Relaxed structures from a DFT study of an adlayer of HCOO on Ir(100)

They can include metastable forms and reference structures, such as a clean host or a free molecule. Learned potentials proposed many of the starting structures, and made any amorphous part.

A slab (C13H13Ir80O26), relaxed in rev-vdW-DF2 with the first 48 atoms held:
132
Lattice="10.9144 0 0 0 10.9144 0 0 0 25" pbc="T T F"
Ir 0 0 6
Ir 2.729 0 6
Ir 5.457 0 6
Ir 8.186 0 6
Ir 0 2.729 6
Ir 2.729 2.729 6
Ir 5.457 2.729 6
Ir 8.186 2.729 6
Ir 0 5.457 6
Ir 2.729 5.457 6
Ir 5.457 5.457 6
Ir 8.186 5.457 6
Ir 0 8.186 6
Ir 2.729 8.186 6
Ir 5.457 8.186 6
Ir 8.186 8.186 6
Ir 1.364 1.364 7.929
Ir 4.093 1.364 7.929
Ir 6.822 1.364 7.929
Ir 9.55 1.364 7.929
Ir 1.364 4.093 7.929
Ir 4.093 4.093 7.929
Ir 6.822 4.093 7.929
Ir 9.55 4.093 7.929
Ir 1.364 6.822 7.929
Ir 4.093 6.822 7.929
Ir 6.822 6.822 7.929
Ir 9.55 6.822 7.929
Ir 1.364 9.55 7.929
Ir 4.093 9.55 7.929
Ir 6.822 9.55 7.929
Ir 9.55 9.55 7.929
Ir 0 0 9.859
Ir 2.729 0 9.859
Ir 5.457 0 9.859
Ir 8.186 0 9.859
Ir 0 2.729 9.859
Ir 2.729 2.729 9.859
Ir 5.457 2.729 9.859
Ir 8.186 2.729 9.859
Ir 0 5.457 9.859
Ir 2.729 5.457 9.859
Ir 5.457 5.457 9.859
Ir 8.186 5.457 9.859
Ir 0 8.186 9.859
Ir 2.729 8.186 9.859
Ir 5.457 8.186 9.859
Ir 8.186 8.186 9.859
Ir 1.369 1.391 11.841
Ir 4.066 1.365 11.814
Ir 6.832 1.359 11.805
Ir 9.56 1.383 11.793
Ir 1.345 4.089 11.794
Ir 4.077 4.088 11.807
Ir 6.832 4.075 11.762
Ir 9.552 4.091 11.816
Ir 6.81 6.804 11.777
Ir 1.351 6.855 11.797
Ir 4.086 6.863 11.849
Ir 9.577 9.535 11.805
Ir 4.133 9.56 11.774
Ir 9.522 6.85 11.87
Ir 6.857 9.477 11.88
Ir 1.418 9.56 11.871
Ir 10.911 0.003 13.623
Ir 5.438 2.728 13.64
Ir 8.168 5.43 13.608
Ir 2.71 5.469 13.608
Ir 5.452 5.459 13.59
Ir 10.886 5.472 13.643
Ir 5.497 10.911 13.599
Ir 8.21 10.889 13.637
Ir 2.752 0.034 13.729
Ir 8.142 2.664 13.712
Ir 10.868 2.76 13.748
Ir 10.894 8.206 13.726
Ir 2.739 2.786 13.762
Ir 2.682 8.13 13.771
Ir 5.442 8.191 13.759
Ir 8.246 8.132 13.94
O 2.203 9.573 15.229
O 1.308 2.798 15.341
O 4.088 7.626 15.311
O 6.757 8.708 15.313
O 6.762 2.635 15.35
O 9.488 2.659 15.373
O 4.049 3.268 15.364
O 10.76 0.2 15.625
O 5.495 0.26 15.607
O 3.332 0.805 15.63
O 7.875 4.945 15.567
O 2.503 5.391 15.63
O 5.673 5.351 15.604
O 8.513 0.013 15.661
O 0.257 5.494 15.674
O 8.926 7.195 15.667
O 0.38 8.078 15.736
C 9.642 0.192 16.224
C 4.438 0.628 16.198
C 6.758 5.001 16.156
C 1.391 5.423 16.229
C 9.406 3.416 16.548
H 9.977 4.338 16.515
C 6.756 2.069 16.604
C 1.175 2.16 16.6
C 4.141 7.281 16.631
C 6.745 9.056 16.643
C 2.637 9.682 16.556
H 1.687 1.21 16.687
H 7.422 1.219 16.717
C 3.886 3.541 16.674
H 3.698 9.454 16.709
C 8.568 6.892 16.881
H 5.154 7.01 16.947
C 10.9 8.396 16.938
H 4.535 4.353 17.01
H 7.758 9.273 16.998
H 6.737 4.734 17.22
H 9.65 0.437 17.294
H 4.497 0.805 17.282
H 1.423 5.379 17.329
O 9.94 9.069 17.301
O 5.728 9.204 17.277
O 0.469 2.662 17.434
O 3.101 3.002 17.425
H 9.421 6.433 17.427
O 7.473 6.986 17.434
O 3.171 7.293 17.35
O 1.882 10.047 17.413
O 6.009 2.494 17.458
O 8.733 3.021 17.467
H 0.648 7.918 17.691

A slab (C14H14Ir80O28), relaxed in rev-vdW-DF2 with the first 48 atoms held:
136
Lattice="10.9144 0 0 0 10.9144 0 0 0 25" pbc="T T F"
Ir 0 0 6
Ir 2.729 0 6
Ir 5.457 0 6
Ir 8.186 0 6
Ir 0 2.729 6
Ir 2.729 2.729 6
Ir 5.457 2.729 6
Ir 8.186 2.729 6
Ir 0 5.457 6
Ir 2.729 5.457 6
Ir 5.457 5.457 6
Ir 8.186 5.457 6
Ir 0 8.186 6
Ir 2.729 8.186 6
Ir 5.457 8.186 6
Ir 8.186 8.186 6
Ir 1.364 1.364 7.929
Ir 4.093 1.364 7.929
Ir 6.822 1.364 7.929
Ir 9.55 1.364 7.929
Ir 1.364 4.093 7.929
Ir 4.093 4.093 7.929
Ir 6.822 4.093 7.929
Ir 9.55 4.093 7.929
Ir 1.364 6.822 7.929
Ir 4.093 6.822 7.929
Ir 6.822 6.822 7.929
Ir 9.55 6.822 7.929
Ir 1.364 9.55 7.929
Ir 4.093 9.55 7.929
Ir 6.822 9.55 7.929
Ir 9.55 9.55 7.929
Ir 0 0 9.859
Ir 2.729 0 9.859
Ir 5.457 0 9.859
Ir 8.186 0 9.859
Ir 0 2.729 9.859
Ir 2.729 2.729 9.859
Ir 5.457 2.729 9.859
Ir 8.186 2.729 9.859
Ir 0 5.457 9.859
Ir 2.729 5.457 9.859
Ir 5.457 5.457 9.859
Ir 8.186 5.457 9.859
Ir 0 8.186 9.859
Ir 2.729 8.186 9.859
Ir 5.457 8.186 9.859
Ir 8.186 8.186 9.859
Ir 1.374 1.356 11.844
Ir 4.098 1.368 11.835
Ir 6.831 1.356 11.844
Ir 9.555 1.368 11.835
Ir 1.367 4.07 11.795
Ir 4.087 4.083 11.81
Ir 6.825 4.07 11.795
Ir 9.544 4.083 11.81
Ir 1.375 6.825 11.777
Ir 4.111 6.841 11.815
Ir 6.832 6.825 11.777
Ir 9.567 6.84 11.814
Ir 1.371 9.54 11.846
Ir 6.829 9.54 11.846
Ir 4.124 9.557 11.826
Ir 9.581 9.558 11.826
Ir 2.743 5.426 13.62
Ir 8.2 5.425 13.62
Ir 5.45 5.453 13.601
Ir 10.908 5.453 13.6
Ir 0.018 0.048 13.7
Ir 5.476 0.048 13.7
Ir 2.714 2.73 13.716
Ir 8.171 2.729 13.716
Ir 5.443 2.78 13.689
Ir 10.9 2.78 13.689
Ir 2.684 8.136 13.65
Ir 8.142 8.136 13.651
Ir 2.755 10.874 13.702
Ir 8.212 10.875 13.702
Ir 0.021 8.218 13.828
Ir 5.481 8.217 13.828
O 3.948 7.876 15.263
O 9.405 7.872 15.264
O 0.339 0.162 15.638
O 5.797 0.162 15.637
O 2.508 5.573 15.645
O 7.963 5.572 15.645
O 0.275 5.687 15.572
O 5.731 5.688 15.573
O 1.088 8.297 15.572
O 6.546 8.296 15.574
O 3.037 10.42 15.593
O 8.493 10.418 15.593
O 2.706 2.306 15.662
O 8.163 2.306 15.662
O 0.064 2.953 15.66
O 5.522 2.953 15.66
H 4.002 4.268 16.157
H 9.459 4.27 16.157
C 1.37 5.732 16.191
C 6.826 5.733 16.192
H 4.272 1.255 16.52
H 9.729 1.255 16.521
C 4.855 3.716 16.565
C 10.312 3.716 16.565
C 3.673 7.469 16.589
C 9.13 7.467 16.59
C 5.243 0.787 16.695
C 10.7 0.787 16.695
C 0.624 8.691 16.79
C 6.082 8.691 16.791
H 5.147 9.269 16.802
H 10.603 9.269 16.8
C 2.396 2.747 16.904
C 7.853 2.746 16.904
H 2.658 7.793 16.869
H 8.116 7.793 16.87
C 2.803 10.458 16.912
C 8.261 10.458 16.912
H 1.859 3.694 16.984
H 7.315 3.693 16.985
H 1.885 0.074 17.251
H 7.343 0.076 17.251
H 1.325 5.894 17.281
H 6.783 5.895 17.281
O 4.435 6.932 17.33
O 9.893 6.93 17.331
O 5.222 3.756 17.713
O 10.679 3.755 17.713
O 3.559 9.92 17.694
O 9.016 9.92 17.694
O 0.332 0.746 17.776
O 5.789 0.746 17.776
O 1.238 8.415 17.795
O 6.696 8.415 17.796
O 2.736 2.108 17.869
O 8.194 2.108 17.869

A slab (C14H14Ir80O28), relaxed in rev-vdW-DF2 with the first 48 atoms held:
136
Lattice="10.9144 0 0 0 10.9144 0 0 0 25" pbc="T T F"
Ir 0 0 6
Ir 2.729 0 6
Ir 5.457 0 6
Ir 8.186 0 6
Ir 0 2.729 6
Ir 2.729 2.729 6
Ir 5.457 2.729 6
Ir 8.186 2.729 6
Ir 0 5.457 6
Ir 2.729 5.457 6
Ir 5.457 5.457 6
Ir 8.186 5.457 6
Ir 0 8.186 6
Ir 2.729 8.186 6
Ir 5.457 8.186 6
Ir 8.186 8.186 6
Ir 1.364 1.364 7.929
Ir 4.093 1.364 7.929
Ir 6.822 1.364 7.929
Ir 9.55 1.364 7.929
Ir 1.364 4.093 7.929
Ir 4.093 4.093 7.929
Ir 6.822 4.093 7.929
Ir 9.55 4.093 7.929
Ir 1.364 6.822 7.929
Ir 4.093 6.822 7.929
Ir 6.822 6.822 7.929
Ir 9.55 6.822 7.929
Ir 1.364 9.55 7.929
Ir 4.093 9.55 7.929
Ir 6.822 9.55 7.929
Ir 9.55 9.55 7.929
Ir 0 0 9.859
Ir 2.729 0 9.859
Ir 5.457 0 9.859
Ir 8.186 0 9.859
Ir 0 2.729 9.859
Ir 2.729 2.729 9.859
Ir 5.457 2.729 9.859
Ir 8.186 2.729 9.859
Ir 0 5.457 9.859
Ir 2.729 5.457 9.859
Ir 5.457 5.457 9.859
Ir 8.186 5.457 9.859
Ir 0 8.186 9.859
Ir 2.729 8.186 9.859
Ir 5.457 8.186 9.859
Ir 8.186 8.186 9.859
Ir 1.368 1.362 11.828
Ir 4.117 1.381 11.809
Ir 6.814 1.364 11.828
Ir 9.558 1.363 11.838
Ir 1.366 4.086 11.848
Ir 4.084 4.096 11.841
Ir 6.82 4.081 11.847
Ir 9.55 4.092 11.841
Ir 1.364 6.806 11.802
Ir 4.09 6.812 11.821
Ir 6.831 6.805 11.802
Ir 9.554 6.816 11.814
Ir 4.12 9.539 11.795
Ir 1.366 9.57 11.794
Ir 6.827 9.558 11.784
Ir 9.557 9.572 11.815
Ir -0.001 8.181 13.625
Ir 2.747 8.172 13.633
Ir 5.469 8.175 13.63
Ir 8.221 8.152 13.622
Ir 2.715 10.879 13.611
Ir 2.734 2.675 13.698
Ir 8.186 2.739 13.718
Ir 5.465 2.75 13.71
Ir 10.894 2.784 13.705
Ir 2.715 5.46 13.708
Ir 5.449 5.481 13.684
Ir 8.167 5.459 13.717
Ir 10.903 5.502 13.702
Ir 8.123 10.88 13.696
Ir 0.141 0.038 13.821
Ir 5.417 0.009 13.762
O 9.518 10.798 14.943
O 3.962 10.768 15.276
O 6.78 10.911 15.31
O 2.72 2.387 15.606
O 2.714 5.119 15.645
O 5.871 8.346 15.611
O 8.124 8.375 15.642
O 0.247 8.453 15.631
O 0.991 0.042 15.714
O 5.58 2.645 15.671
O 0.137 2.726 15.66
O 8.202 5.227 15.708
O 0.114 5.649 15.68
O 5.468 5.569 15.658
O 2.494 8.306 15.66
O 8.393 2.204 15.776
H 4.043 7.028 15.986
H 9.567 7.012 16.221
C 1.364 8.446 16.222
C 6.986 8.42 16.205
H 4.085 3.873 16.409
H 9.77 4.097 16.536
C 4.768 6.382 16.489
C 10.393 6.409 16.605
C 3.822 10.309 16.581
C 6.849 0.249 16.662
C 4.992 3.345 16.695
C 10.523 3.33 16.727
H 7.241 3.614 16.711
H 10.206 0.571 16.785
C 7.896 2.77 16.793
H 7.056 6.547 16.847
C 0.303 0.149 16.857
C 2.559 2.059 16.909
C 2.312 5.385 16.916
C 7.769 5.726 16.889
H 2.77 10.367 16.884
H 6.03 0.885 17.023
H 2.038 6.423 17.127
H 1.576 2.329 17.325
H 6.955 8.545 17.297
H 1.349 8.559 17.318
O 4.73 9.936 17.267
O 7.764 10.726 17.311
O 3.437 1.547 17.564
O 4.974 6.364 17.678
O 10.856 2.976 17.843
O 5.48 3.312 17.795
O 2.378 4.537 17.768
O 10.768 6.404 17.754
O 8.156 5.261 17.932
O 0.816 10.69 17.898
O 8.115 2.41 18.007
H 8.727 1.641 18.178
C 9.732 0.733 19.742
O 10.191 0.397 20.719

A slab (C14H14Ir80O28), relaxed in rev-vdW-DF2 with the first 48 atoms held:
136
Lattice="10.9144 0 0 0 10.9144 0 0 0 25" pbc="T T F"
Ir 0 0 6
Ir 2.729 0 6
Ir 5.457 0 6
Ir 8.186 0 6
Ir 0 2.729 6
Ir 2.729 2.729 6
Ir 5.457 2.729 6
Ir 8.186 2.729 6
Ir 0 5.457 6
Ir 2.729 5.457 6
Ir 5.457 5.457 6
Ir 8.186 5.457 6
Ir 0 8.186 6
Ir 2.729 8.186 6
Ir 5.457 8.186 6
Ir 8.186 8.186 6
Ir 1.364 1.364 7.929
Ir 4.093 1.364 7.929
Ir 6.822 1.364 7.929
Ir 9.55 1.364 7.929
Ir 1.364 4.093 7.929
Ir 4.093 4.093 7.929
Ir 6.822 4.093 7.929
Ir 9.55 4.093 7.929
Ir 1.364 6.822 7.929
Ir 4.093 6.822 7.929
Ir 6.822 6.822 7.929
Ir 9.55 6.822 7.929
Ir 1.364 9.55 7.929
Ir 4.093 9.55 7.929
Ir 6.822 9.55 7.929
Ir 9.55 9.55 7.929
Ir 0 0 9.859
Ir 2.729 0 9.859
Ir 5.457 0 9.859
Ir 8.186 0 9.859
Ir 0 2.729 9.859
Ir 2.729 2.729 9.859
Ir 5.457 2.729 9.859
Ir 8.186 2.729 9.859
Ir 0 5.457 9.859
Ir 2.729 5.457 9.859
Ir 5.457 5.457 9.859
Ir 8.186 5.457 9.859
Ir 0 8.186 9.859
Ir 2.729 8.186 9.859
Ir 5.457 8.186 9.859
Ir 8.186 8.186 9.859
Ir 1.358 1.367 11.834
Ir 4.106 1.393 11.833
Ir 9.549 1.353 11.844
Ir 1.362 4.075 11.796
Ir 4.093 4.092 11.806
Ir 6.824 4.069 11.796
Ir 9.547 4.077 11.813
Ir 1.372 6.835 11.79
Ir 4.121 6.847 11.805
Ir 6.834 6.824 11.777
Ir 9.578 6.824 11.813
Ir 1.37 9.546 11.844
Ir 6.813 9.538 11.849
Ir 9.579 9.544 11.832
Ir 4.12 9.566 11.832
Ir 6.827 1.35 11.851
Ir 8.199 5.431 13.616
Ir 10.913 5.441 13.622
Ir 2.751 5.471 13.598
Ir 5.45 5.465 13.597
Ir 8.127 8.137 13.624
Ir 2.683 8.181 13.639
Ir 0.019 0.013 13.706
Ir 5.449 0.044 13.722
Ir 2.715 2.749 13.69
Ir 8.176 2.723 13.714
Ir 5.454 2.783 13.698
Ir 10.897 2.751 13.689
Ir 2.744 10.908 13.654
Ir 8.203 10.856 13.703
Ir 0.06 8.159 13.919
Ir 5.504 8.232 13.912
O 3.921 7.952 15.305
O 9.359 7.958 15.26
O 2.869 0.257 15.59
O 8.178 2.3 15.647
O 2.698 2.83 15.621
O 0.337 5.488 15.596
O 7.95 5.533 15.633
O 2.571 5.556 15.609
O 5.722 5.688 15.566
O 8.385 10.503 15.606
O 0.22 10.855 15.648
O 5.652 0.118 15.687
O 0.051 2.816 15.654
O 5.548 2.946 15.664
O 0.96 8.03 15.746
O 6.48 8.289 15.71
H 9.503 4.219 16.096
H 2.249 9.337 16.108
C 1.442 5.585 16.196
C 6.817 5.712 16.184
H 4.1 4.308 16.313
C 10.276 3.59 16.548
C 9.065 7.43 16.543
C 2.773 10.2 16.504
H 4.295 1.353 16.643
C 4.94 3.694 16.636
C 3.658 7.426 16.6
H 9.814 1.145 16.723
C 10.752 0.593 16.78
C 5.206 0.774 16.772
H 8.06 7.767 16.832
C 2.301 2.664 16.928
C 7.867 2.683 16.906
H 2.632 7.68 16.905
C 6.033 8.653 16.937
C 8.184 10.405 16.921
H 7.448 3.683 17.04
C 0.552 8.453 16.983
H 10.598 9.12 17.032
H 5.135 9.275 16.978
H 1.979 1.647 17.188
O 9.801 6.809 17.242
H 1.423 5.666 17.292
H 6.78 5.868 17.275
O 4.439 6.891 17.321
H 7.235 10.861 17.302
O 3.244 10.303 17.613
O 10.53 3.526 17.721
O 2.405 3.565 17.718
O 8.967 9.862 17.672
O 0.516 0.469 17.771
O 5.77 0.637 17.839
O 8.119 1.953 17.832
O 5.354 3.625 17.767
O 1.207 8.122 17.947
O 6.661 8.323 17.921
